r2SCAN + T-matrix and Boltzmann transport run on 4H-carborundum in P6₃mc, tantalum-for-silicon substitution, 4H polytype, quasicubic silicon site, +1 charge state, defect density 1 × 10²⁰ cm⁻³, without phonon-electron scattering, orientational average (remark: this method missed its lab check on dopants that give free carriers; the defect's scattering is probably a little low) finished: decrease in the lattice contribution to the thermal conductivity at room temperature = 69 %, additional thermal resistivity at room temperature = 5.2 m K/kW